Computed values

Q: What does PBEsol give for the point defect Nb_Hf (13-fold site) in Hf₄Pd in I4/mmm (1 in 20)?
A: The ΔE_sub is 0.61 eV.

Task: estimate the HSE06 result for the point defect Re_W (6-fold site) in Si₃W₅ in C2/c (1 in 20).
Answer: ΔE_sub 0.01 eV

Task: estimate the MACE-MPA-0 (machine-learned potential) result for the point defect S_O (site 1 of 4) in Ba₂MgO₃ in C2/c (1 in 12).
Answer: ΔE_sub 2.52 eV

Task: estimate the r2SCAN result for the point defect In_Zn (4-fold site) in AgGa₄Y₂Zn₃ in P4̄m2 (1 in 12).
Answer: ΔE_sub 0.01 eV

Task: estimate the LDA result for Fe substituting for Ir in Sr2IrCoSi2 in P-4m2 (1 in 4) (remark: doubtful: it includes the strain energy of another functional's geometry).
Answer: ΔE_sub 0.99 eV

Task: estimate the PET-OMAD-S (machine-learned potential) result for the point defect S_N in CCrNW in P3m1 (1 in 9).
Answer: ΔE_sub 1.72 eV

Task: estimate the SOGGA result for the point defect Au_Rh in Bi₂RhY in C2/m (1 in 8) (remark: doubtful: it includes the strain energy of another functional's geometry).
Answer: ΔE_sub 0.55 eV

Task: estimate the HSE06 result for Al substituting for Zn in BaYZn2Ge2 in P63/mmc (1 in 12) (remark: doubtful: it includes the strain energy of another functional's geometry).
Answer: ΔE_sub -0.06 eV

Q: What does r2SCAN give for the point defect Ca_Mg in In₃Mg₂S₈Ti in R3̄m (1 in 4) (remark: doubtful: it includes the strain energy of another functional's geometry)?
A: The ΔE_sub is -0.61 eV.

Q: What does HSE06 give for the point defect Mg_In (site 3 of 3) in Ag₃Ba₂GaIn₄ in C222 (1 in 12)?
A: The ΔE_sub is 0.45 eV.

Task: estimate the mBEEF result for the point defect K_Ba (next to 4 Cl and 2 Si) in Ba₄Cl₄Si in C2/m (1 in 12) (remark: doubtful: it includes the strain energy of another functional's geometry).
Answer: ΔE_sub 1.19 eV

Task: estimate the PET-OMat-S (machine-learned potential) result for the point defect Na_Ca in CaGe₂In₂ in P3̄m1 (1 in 6).
Answer: ΔE_sub 1.28 eV

Q: What does r2SCAN give for the point defect Ga_Sn in PbS₂Sn in R3m (1 in 7) (remark: doubtful: it includes the strain energy of another functional's geometry)?
A: The ΔE_sub is 0.51 eV.

Q: What does TM give for Au substituting for Ag (site 2 of 2) in AgAl5 in P3m1 (1 in 8) (remark: doubtful: it includes the strain energy of another functional's geometry)?
A: The ΔE_sub is -0.41 eV.

Q: What does PBEsol give for the point defect Ag_Cu in Cu₂O₂Sr in I4₁/amd (1 in 12)?
A: The ΔE_sub is 0.57 eV.

Q: What does r²SCAN+D3(BJ) give for the point defect Sn_Y (site 1 of 2) in cubic O₃Y₂ (1 in 16)?
A: The ΔE_sub is 6.97 eV.